Calculated properties

Crystal  Space group  Case  Functional  Highest power factor over relaxation time (300 K) [×10¹⁰ W/(m K² s)]  Highest power factor over relaxation time (600 K) [×10¹⁰ W/(m K² s)]  Highest power factor over relaxation time (900 K) [×10¹⁰ W/(m K² s)]
rhombohedral NaBa₃TaO₆ (sodium barium tantalum oxide)  R-3c  conduction-band electrons  HSE06 with spin–orbit coupling  14  27  32